Computed values

formula & space group & case & functional & remark & result \\
\hline
4H-SiC & - & ($\mathrm{N_{C}}$–$\mathrm{F_{C}}$) defect complex, 4H polytype, charge +1, spin 1/2, on the hexagonal site of C and the quasi-cubic site of C, about C1 symmetry, nucleus: Si with 3 C at 1.87 to 1.98 Å, 3.21 Å from the atom with the most spin & r²SCAN on HSE06 geometries & this charge is never the stable one & net spin on the atom (in its Voronoi cell) 0.102 electrons \\
Si & - & ($\mathrm{V_{Si}}$–$\mathrm{Se_{Si}}$) defect complex, charge 0, spin 1, about C3v symmetry, nucleus: Si with 3 Si at 2.35 to 2.37 Å, with the most spin, mean of 3 alike & r²SCAN on HSE06 geometries & the ground state is unsure & net spin on the atom (in its Voronoi cell) 0.372 electrons \\
monoclinic HfO2 & P21/c & interstitial W, charge +3, spin 1/2, about C1 symmetry, nucleus: Hf with 7 O at 2.04 to 2.25 Å, 3.86 Å from the atom with the most spin & PBEsol on HSE06 geometries & - & net spin on the atom (in its Voronoi cell) 0.004 electrons \\
AlN & - & ($\mathrm{V_{Al}}$–$\mathrm{O_{N}}$) defect complex, charge -1, spin 1/2, about C1 symmetry, nucleus: Al with 4 N at 1.87 to 1.89 Å, 1.88 Å from the atom with the most spin & DD-PBE0 on HSE06 geometries & - & net spin on the atom (in its Voronoi cell) 0.003 electrons \\
β-Si$_3$N$_4$ & - & ($\mathrm{H_{i}}$–$\mathrm{V_{N}}$) defect complex, charge -3, spin 1/2, on the N site with 3 Si at a mean 1.74 Å, about Cs symmetry, nucleus: Si with 3 N at 1.83 Å and 1 Si at 2.38 Å, 2.38 Å from the atom with the most spin, mean of 2 alike & DFT-HSE06 & - & net spin on the atom (in its Voronoi cell) 0.194 electrons; net s spin on the atom (in its PAW sphere) 0.009 electrons; net p spin on the atom (in its PAW sphere) 0.041 electrons; net d spin on the atom (in its PAW sphere) 0.026 electrons \\
Si2N2O & Cmc21 & interstitial H, charge 0, spin 1/2, about Cs symmetry, nucleus: Si with 1 O at 1.62 Å and 3 N at 1.72 to 1.73 Å, 2.87 Å from the atom with the most spin, mean of 2 alike & PBEsol on HSE06 geometries & this charge is never the stable one & net spin on the atom (in its Voronoi cell) 0.000 electrons \\
monoclinic ZrO$_2$ & P2$_1$/c, no. 14 & ($\mathrm{H_{i}}$–$\mathrm{F_{i}}$) defect complex, charge -1, spin 1/2, about C1 symmetry, nucleus: F with 3 Zr at 2.11 to 2.48 Å and 2 O at 2.26 to 2.27 Å, part of the defect, 3.43 Å from the atom with the most spin & r²SCAN on HSE06 geometries & this charge is never the stable one & net spin on the atom (in its Voronoi cell) 0.003 electrons \\
zinc-blende Si$_{0.5}$Ge$_{0.5}$ & - & $\mathrm{Si_{i}}$ center, an ordered alloy, charge +1, spin 1/2, about C1 symmetry, nucleus: Si with 5 Ge at 2.37 to 2.69 Å, 4.88 Å from the atom with the most spin & DD-PBE0 on HSE06 geometries & this charge is never the stable one; sensitive to the k-mesh & net spin on the atom (in its Voronoi cell) 0.043 electrons \\
diamond-cubic Ge & Fd-3m & vacancy of Ge next to a vacancy of Ge, at the measured lattice, charge -3, spin 1/2, about C1 symmetry, nucleus: Ge with 3 Ge at 2.48 to 2.50 Å, 3.34 Å from the atom with the most spin & DFT-HSE06 & probably depends on the cell's size; sensitive to the k-mesh & net spin on the atom (in its Voronoi cell) 0.105 electrons; net s spin on the atom (in its PAW sphere) 0.024 electrons; net p spin on the atom (in its PAW sphere) 0.038 electrons; net d spin on the atom (in its PAW sphere) 0.001 electrons \\
hexagonal La$_2$O$_3$ & P-3m1, no. 164 & ($\mathrm{V_{O}}$–$\mathrm{V_{O}}$) defect complex, charge -2, spin 1, on the O site with 6 La at a mean 2.73 Å and the O site with 4 La at a mean 2.39 Å, about Cs symmetry, nucleus: La with 7 O at 2.35 to 2.80 Å, 5.36 Å from the atom with the most spin, mean of 2 alike & r²SCAN on HSE06 geometries & - & net spin on the atom (in its Voronoi cell) 0.024 electrons \\
alpha-quartz SiO$_2$ & P3$_2$21, no. 154 & ($\mathrm{Ge_{Si}}$–$\mathrm{C_{Si}}$) defect complex, charge +1, spin 1/2, about C1 symmetry, nucleus: Si with 4 O at 1.61 Å, 4.12 Å from the atom with the most spin & PBEsol on HSE06 geometries & - & net spin on the atom (in its Voronoi cell) 0.000 electrons \\
GaP & - & $\mathrm{V_{P}}$ center, charge 0, spin 1/2, about Cs symmetry, nucleus: Ga with 3 P at 2.39 to 2.49 Å, 3.59 Å from the atom with the most spin & DD-PBE0 on HSE06 geometries & this charge is never the stable one & net spin on the atom (in its Voronoi cell) 0.065 electrons \\